Simulation summary

Calculations on the (010) face of copper titanium fluoride CuTiF6 (space group P-1, #2) (top layer F, then 2 F) with r²SCAN yield a shift of the outer F atoms toward the vacuum, relative to the slab midplane of -0.01 Å.

Calculations on N_Al in yttrium aluminum nitride YAl7N8 (space group Cm, #8) (site 4b at 0.25 0.26 0.51, in the growth that favours it most) with r2SCAN with HSE06 band edges (remark: further charges may be stable) yield a formation energy for EF in the middle of the band gap of 6.70 eV.

Calculations on the (101) face of titanium rhodium antimonide Ti5RhSb2 (space group I4/mcm, #140) (top layer Ti, then Sb) with r²SCAN yield a surface energy per unit area of 1.55 J/m².

Calculations on F_Se in SnAg2SeS2 (space group Cmc21, #36) with HSE yield a transition level ε(+/0) measured from the VBM of 0.66 eV, a transition level ε(+/0) measured down from the CBM of 0.39 eV, a transition level ε(0/-) measured from the VBM of 0.70 eV and a transition level ε(0/-) measured down from the CBM of 0.34 eV.

With DD-RSH-CAM, we obtain for Se vacancy in Cd4TeSe3 (space group P-43m) (remark: further charges may be stable) a transition level ε(2+/0) measured from the VBM of 1.33 eV and a transition level ε(2+/0) measured down from the CBM of 0.51 eV.

With HSE, we obtain for the (110) TiAlCa2Si2O9F surface (space group P1, #1) (top layer 2 O, then 2 O and Ca2AlTiSi2OF, from the bulk band edges) a valence band maximum below the vacuum level of 8.32 eV.

With r2SCAN with HSE06 band edges, we obtain for F_S in magnesium cadmium sulfide Mg5CdS6 (space group C2/m, #12) (site 4i at 0.24 0 0.76, in the growth that favours it most) a formation energy at the VBM for charge state +1 of -0.65 eV and a formation energy at the VBM for charge state -1 of 4.84 eV.

With r²SCAN, we obtain for the (110) face of barium iridium oxide Ba5Ir2O10 (space group C2221, #20) (top layer a half layer of Ba4O2, then O) a shift of the outer O atoms toward the vacuum, relative to the slab midplane of 0.05 Å.

Calculations on V_Ag in barium silver antimonide BaAgSb (space group P63/mmc, #194) (in the growth that favours it most) with r2SCAN+rVV10 with HSE06 band edges yield a formation energy for EF in the middle of the band gap of -0.18 eV.

Calculations on Al_Mg in cubic double perovskite WMgBa2O6 with r2SCAN with HSE06 band edges (remark: further charges may be stable) yield a number of unpaired electrons (q = +1) of 0.00 and a number of unpaired electrons (q = 0) of 1.

With r²SCAN, we obtain for the (111) intermetallic Ba2Pd5In4 surface (space group Fmmm, #69) (top layer Pd, then Ba) a work function of 3.14 eV.

Calculations on the (210) face of yttrium aluminum carbide Y3AlC (space group Pm-3m, #221) (top layer a half layer of YAl, then Y2C) with r²SCAN yield a shift of the outer Al atoms toward the vacuum, relative to the slab midplane of -0.55 Å and a shift of the outer Y atoms toward the vacuum, relative to the slab midplane of -0.35 Å.